DFT results

Formula	Symmetry	System	Method	Workfunction [eV]
UNi2P2	I4/mmm	(100) surface, 7.4 Å film	HSE06	3.75